hexagonal Y-Rh-Ag-In compound Y3RhAg2In3 in P-62m / r2SCAN / unscreened free-carrier plasma energy ħω_p: 3.54 eV / lowest of the three principal unscreened plasma energies: 2.75 eV / energy of the lowest plasmon mode: 12.34 eV / solar absorptivity of the opaque material: 46 % / luminous transmittance of a 10 nm thick film: 27 % / spectral extent of optical hyperbolicity: 0.00 eV
rhombohedral VHTe2 in R3m / r2SCAN+rVV10 / electron effective mass: 0.77 m0
tetragonal LaCu2Ge2 (lanthanum copper germanide) in I4/mmm / r2SCAN / electron occupation of the 4s subshell per germanium atom: 1.4 / occupied Ge 4s band centre relative to E_F: -8.92 eV / electron occupation of the 4p subshell per germanium atom: 3.1 / occupied Ge 4p band centre relative to E_F: -3.11 eV
tetragonal K2AlF5 (potassium aluminum fluoride) in P4/mmm / r2SCAN+SOC / r2SCAN E_g w/ SOC: 7.44 eV
orthorhombic ZrGe (zirconium germanide) in Pnma / r2SCAN / reflectance at a wavelength of 450 nm: 45 % / reflectance at a wavelength of 550 nm: 47 % / reflectance at a wavelength of 633 nm: 50 % / reflectance at a wavelength of 650 nm: 51 %
monoclinic C2H3Cd2N3O5S in C2/c / r2SCAN+rVV10 / avg. Bader vol. (Cd): 14.7 Å^3 / avg. Bader vol. (C): 8.5 Å^3 / avg. Bader vol. (O): 15.1 Å^3 / avg. Bader vol. (N): 13.1 Å^3 / avg. Bader vol. (H): 5.2 Å^3 / avg. Bader vol. (S): 3.5 Å^3
Lu2Te5O13 in P-1 / r2SCAN+rVV10 / dE_g/dP: -38.4 meV/GPa / calculated slope of E_g versus the natural logarithm of volume: 1.90 eV / calculated dE_g^dir/d ln V: 0.90 eV / K: 49.6 GPa
orthorhombic Ca-In-Bi compound CaIn6Bi in Cmmm / r2SCAN / electron occupation of the 5s subshell per indium atom: 1.4 / occupied In 5s band centre relative to E_F: -4.73 eV / electron occupation of the 5p subshell per indium atom: 1.8 / occupied In 5p band centre relative to E_F: -3.12 eV / electron occupation of the 6s subshell per bismuth atom: 1.7 / occupied Bi 6s band centre relative to E_F: -10.81 eV